Calculated properties

TlTaSe3 in Pnma, temperature: 300
functional: Boltzmann equation in PET-MAD, on a structure that the potential relaxed and DFT didn't
mean lattice thermal conductivity κ_L at 300 K (BTE, machine learning potential): 0.59 W/(m K)
lattice thermal conductivity (LTC) along the highest-LTC direction, MLFF-based BTE, 300 K: 1.28 W/(m K)
lattice thermal conductivity along the least conductive direction at 300 K (BTE, machine-learned potential): 0.24 W/(m K)
MLIP-based Boltzmann-transport lattice thermal conductivity anisotropy (highest/lowest direction) at 300 K: 5.26
direction-averaged LTC in the isotopically pure limit at 300 K (MLP-based phonon BTE): 0.60 W/(m K)
mean ratio of phonon linewidth to phonon frequency at 300 K from the Boltzmann equation with MLIP force constants: 6.73 %